{"formula": "Langmuir–Hinshelwood step cyclo[C(CHCH)CHCHCHCH](a) + O(a) → cyclo[C(CHCH)CCHCHCH](a) + OH(a) over Ir(211)", "xc": "rev-vdW-DF2", "C-H separation at the saddle point for the dissociating bond [angstrom]": 1.71, "r(H···O) of the newly forming bond in the transition structure [angstrom]": 1.12, "TS imaginary mode frequency with a frozen slab (absolute value) [cm⁻¹]": 457, "q_Bader(ads) at the TS [e]": -1.05, "ΔZPE‡ (forward) [eV]": -0.17}
{"formula": "surface dissociation step CH3O* + * → HCHO* + H* on Ni/Si-terminated NiSi(111)", "xc": "rev-vdW-DF2", "C-H separation at the saddle point for the dissociating bond [angstrom]": 1.67, "TS imaginary mode frequency with a frozen slab (absolute value) [cm⁻¹]": 1000, "q_Bader(ads) at the TS [e]": -1.08, "ΔZPE‡ (forward) [eV]": -0.19}
{"formula": "CHNH* → CNH* + H* on Ru(10-11)", "xc": "rev-vdW-DF2", "C-H separation at the saddle point for the dissociating bond [angstrom]": 1.52, "TS imaginary mode frequency with a frozen slab (absolute value) [cm⁻¹]": 847, "q_Bader(ads) at the TS [e]": -0.67, "ΔZPE‡ (forward) [eV]": -0.16}
{"formula": "the reaction CH2NC* → CHNC* + H* on Si-terminated IrSi(011) (axes b < a < c)", "xc": "rev-vdW-DF2", "C-H separation at the saddle point for the dissociating bond [angstrom]": 1.54, "TS imaginary mode frequency with a frozen slab (absolute value) [cm⁻¹]": 777, "q_Bader(ads) at the TS [e]": -0.88, "ΔZPE‡ (forward) [eV]": -0.17}
{"formula": "surface dissociation step CH3N(CH2)CH2CH2N(CH3)CH3* + * → CH3N(CH)CH2CH2N(CH3)CH3* + H* on Al/Ni-terminated NiAl(110)", "xc": "rev-vdW-DF2", "C-H separation at the saddle point for the dissociating bond [angstrom]": 1.77, "TS imaginary mode frequency with a frozen slab (absolute value) [cm⁻¹]": 787, "q_Bader(ads) at the TS [e]": -1.16, "ΔZPE‡ (forward) [eV]": -0.18}
{"formula": "CH3CH2CHC* → CH3CHCHC* + H* on Rh(211)", "xc": "rev-vdW-DF2", "C-H separation at the saddle point for the dissociating bond [angstrom]": 1.40, "TS imaginary mode frequency with a frozen slab (absolute value) [cm⁻¹]": 590, "q_Bader(ads) at the TS [e]": -0.31, "ΔZPE‡ (forward) [eV]": -0.13}
{"formula": "the reaction Ti(C6H6)* → Ti(cyclo[CCHCHCHCHCH])* + H* on Al-terminated γ-TiAl(110)", "xc": "rev-vdW-DF2", "C-H separation at the saddle point for the dissociating bond [angstrom]": 1.71, "TS imaginary mode frequency with a frozen slab (absolute value) [cm⁻¹]": 1161, "q_Bader(ads) at the TS [e]": -0.63, "ΔZPE‡ (forward) [eV]": -0.21}
{"formula": "dissociation of adsorbed CH3C(CH3)NCH into CH3C(CH2)NCH* and H* on Si-terminated CoSi2(111)", "xc": "rev-vdW-DF2", "C-H separation at the saddle point for the dissociating bond [angstrom]": 1.66, "TS imaginary mode frequency with a frozen slab (absolute value) [cm⁻¹]": 1016, "q_Bader(ads) at the TS [e]": -1.32, "ΔZPE‡ (forward) [eV]": -0.20}
{"formula": "CHCHCHCH(CH)O* → CHCHCHCH(C)O* + H* on Mo(111)", "xc": "rev-vdW-DF2", "C-H separation at the saddle point for the dissociating bond [angstrom]": 1.52, "TS imaginary mode frequency with a frozen slab (absolute value) [cm⁻¹]": 822, "q_Bader(ads) at the TS [e]": -2.44, "ΔZPE‡ (forward) [eV]": -0.09}
{"formula": "the reaction CHC* → C2* + H* on Si-terminated MnP-type RhSi(011) (axes b < a < c)", "xc": "rev-vdW-DF2", "C-H separation at the saddle point for the dissociating bond [angstrom]": 1.57, "TS imaginary mode frequency with a frozen slab (absolute value) [cm⁻¹]": 1017, "q_Bader(ads) at the TS [e]": -1.68, "ΔZPE‡ (forward) [eV]": -0.16}
{"formula": "bond scission in adsorbed CH2N yielding HCN* + H* on the Si/Ti-terminated (131) plane of the C54 polymorph of TiSi2 (Miller indices for a < b < c)", "xc": "rev-vdW-DF2", "C-H separation at the saddle point for the dissociating bond [angstrom]": 1.65, "TS imaginary mode frequency with a frozen slab (absolute value) [cm⁻¹]": 864, "q_Bader(ads) at the TS [e]": -1.74, "ΔZPE‡ (forward) [eV]": -0.14}
{"formula": "CH(ads) → C(ads) + H(ads) on CoAl(110) with Al/Co termination", "xc": "rev-vdW-DF2", "C-H separation at the saddle point for the dissociating bond [angstrom]": 1.53, "TS imaginary mode frequency with a frozen slab (absolute value) [cm⁻¹]": 841, "q_Bader(ads) at the TS [e]": -1.50, "ΔZPE‡ (forward) [eV]": -0.11}
{"formula": "dissociation of adsorbed HCO into CO* and H* on Si-terminated TaSi2(10-12)", "xc": "rev-vdW-DF2", "remark": "the surface itself rearranges", "C-H separation at the saddle point for the dissociating bond [angstrom]": 1.67, "TS imaginary mode frequency with a frozen slab (absolute value) [cm⁻¹]": 903, "q_Bader(ads) at the TS [e]": -1.50, "ΔZPE‡ (forward) [eV]": -0.15}
{"formula": "CH3CCH(ads) → CH2CCH(ads) + H(ads) on ε-TaN(10-11) (N termination)", "xc": "rev-vdW-DF2", "C-H separation at the saddle point for the dissociating bond [angstrom]": 1.61, "TS imaginary mode frequency with a frozen slab (absolute value) [cm⁻¹]": 956, "q_Bader(ads) at the TS [e]": -1.60, "ΔZPE‡ (forward) [eV]": -0.14}
{"formula": "surface reaction CCHCH2O* + O* ⟶ CCHCHO* + OH* on the Co(0001) slab", "xc": "rev-vdW-DF2", "C-H separation at the saddle point for the dissociating bond [angstrom]": 1.39, "r(H···O) of the newly forming bond in the transition structure [angstrom]": 1.25, "TS imaginary mode frequency with a frozen slab (absolute value) [cm⁻¹]": 1553, "q_Bader(ads) at the TS [e]": -1.76, "ΔZPE‡ (forward) [eV]": -0.16}
{"formula": "reaction CH* → C* + H* on Al/Sc-terminated Al3Sc(111) precovered with 14.6 N per nm²", "case": "1.16 nm² cell", "xc": "rev-vdW-DF2", "remark": "the layer has a lower arrangement that the search missed; the barrier may be too high, as the path starts above the reactants' lowest state; the surface itself rearranges; counts from the reactant's rearranged layer; may include a further rebuilding of the surface", "C-H separation at the saddle point for the dissociating bond [angstrom]": 1.65, "TS imaginary mode frequency with a frozen slab (absolute value) [cm⁻¹]": 1019, "q_Bader(ads) at the TS [e]": -2.85, "ΔZPE‡ (forward) [eV]": -0.16}